Computed values

PBEsol gives Ga4PAsSb2 (space group Cm) a bulk modulus of 62 GPa.
PBEsol gives cubic AlPb3 (space group Pm-3m, cubic) a bulk modulus of 48 GPa.
PET-OMat-S (machine-learned potential) predicts that monoclinic CN2NbTaV (space group Pm, monoclinic) has a bulk modulus of 264 GPa.
Stillinger-Weber (force field) gives Cd6S4TeSe (space group C222) a bulk modulus of 56 GPa.
PBE predicts that rhombohedral AlGaP2 (space group R3m, rhombohedral) has a bulk modulus of 80 GPa.
PET-MAD-S 1.6 (machine-learned potential) predicts that tetragonal AsLuPSc (space group I-4m2, tetragonal) has a bulk modulus of 91 GPa.
MACE-MPA-0 (machine-learned potential) predicts that triclinic AlBGa3InP6 (space group P1, triclinic) has a bulk modulus of 79 GPa.
PET-MAD-S 1.6 (machine-learned potential) predicts that CdInGaS4 (space group Ama2) has a bulk modulus of 37 GPa.
SevenNet-l3i5 (machine-learned potential) predicts that La3LuZr4O14 (space group R-3m) has a bulk modulus of 158 GPa.
SevenNet-l3i5+D3(BJ) (machine-learned potential) gives cubic CdMg3O4 (space group P-43m, cubic) a bulk modulus of 113 GPa.
PET-MAD-S 1.6+D3(BJ) (machine-learned potential) predicts that monoclinic Al3As2In3P4 (space group Cm, monoclinic) has a bulk modulus of 70 GPa.
PET-MAD-S 1.6 (machine-learned potential) predicts that AlGa2PAs2 (space group P1) has a bulk modulus of 70 GPa.
PBEsol gives monoclinic AuCoSb4 (space group P2/m, monoclinic) a bulk modulus of 97 GPa.
PBEsol gives tetragonal Mg4SSe2Te (space group I-42m, tetragonal) a bulk modulus of 47 GPa.
PET-OMat-S (machine-learned potential) predicts that cubic B3LiMg4N6 (space group Im-3m, cubic) has a bulk modulus of 95 GPa.
MACE-MPA-0 (machine-learned potential) predicts that cubic Co3RuSi8 (space group Pm-3m, cubic) has a bulk modulus of 176 GPa.
PBEsol gives L12-ordered AgAu3 a bulk modulus of 161 GPa.
MACE-MPA-0 (machine-learned potential) gives HfTiN2 (space group Pmmn) a bulk modulus of 274 GPa.
PET-OMat-S (machine-learned potential) predicts that hexagonal Cr2MoN6Ti3 (space group P-6, hexagonal) has a bulk modulus of 248 GPa.
PBEsol predicts that monoclinic Al3GaIn2Sb6 (space group Cm, monoclinic) has a bulk modulus of 50 GPa.
PET-MAD-S 1.6 (machine-learned potential) predicts that tetragonal AgAuMg2 (space group P4/mmm, tetragonal) has a bulk modulus of 78 GPa.
PBE predicts that monoclinic HfS4Ti (space group Pc, monoclinic) has a bulk modulus of 90 GPa.
Stillinger-Weber (force field) gives monoclinic Hg4SSe4Te5Zn6 (space group Pm, monoclinic) a bulk modulus of 59 GPa.
PET-OMAD-S (machine-learned potential) predicts that monoclinic AlAs2GaIn2Sb2 (space group Cm, monoclinic) has a bulk modulus of 51 GPa.
PET-MAD-S 1.6 (machine-learned potential) gives monoclinic Mg4SSeTe2 (space group Pm, monoclinic) a bulk modulus of 43 GPa.
PET-OMat-S (machine-learned potential) gives orthorhombic Al4IrNiPtRu (space group Pmmm, orthorhombic) a bulk modulus of 191 GPa.
PBEsol gives Bi4PO4Cl (space group C2/m) a bulk modulus of 62 GPa.
PBE predicts that orthorhombic IrO4Ti (space group Cmmm, orthorhombic) has a bulk modulus of 238 GPa.
optB88-vdW predicts that trigonal PtSe4Ti (space group P-3m1, trigonal) has a bulk modulus of 41 GPa.
PET-MAD-S 1.6 (machine-learned potential) predicts that tetragonal B2C2Lu (space group P4/mbm, tetragonal) has a bulk modulus of 167 GPa.
MACE-MPA-0 (machine-learned potential) predicts that monoclinic AsIn3P2 (space group Cm, monoclinic) has a bulk modulus of 63 GPa.
PET-OMat-S+D3(BJ) (machine-learned potential) predicts that rhombohedral BiSb7Te12 (space group R3m, rhombohedral) has a bulk modulus of 28 GPa.